With DFT-HSE06, we obtain for BaLa2Pt (R3m, No. 160) (with the lattice vectors of BaLa2Co) (remark: without LO-TO splitting) a highest optical phonon frequency at Γ of 125 cm^-1.
Calculations on Ca2La2O2S3 (C2/m, No. 12) with DFT-PBEsol (remark: doubtful: it relaxed to a cell whose proportions differ from the given one's by over 8%) yield a bulk modulus B0 of 67 GPa.
With WC, we obtain for CuLaP (P6_3/mmc, No. 194) a calculated VBM–CBM gap of 0.00 eV.
Calculations on Mg3Zn2O5 (C2/m) (-0.75% biaxial strain in the (010) plane) with DSH yield a calculated minimum vertical band gap of 6.606 eV.
Calculations on HfO6SnSr2 (C2/m, No. 12) (with the lattice vectors of Sr2TiSnO6) with DFT-HSE06 yield a calculated VBM–CBM gap of 6.66 eV.
Calculations on ordered CdS0.2Se0.6Te0.2 (R3m, No. 160) (at 4 GPa) with TASK yield a calculated VBM–CBM gap of 1.37 eV.
With DFT-PBEsol, we obtain for InN6Sc4Y (C2/m, No. 12) a transverse wave speed cT in a polycrystalline solid of 4.944 km s⁻¹ and a θD from elastic constants of 713.1 K.
With DFT-r2SCAN, we obtain for C3Cr2Ti2 (C2/m, No. 12) a calculated VBM–CBM gap of 0.00 eV.